Calculated properties

Cu₄KS₃ (space group No. 123) by PBE => E_f -0.48 eV per atom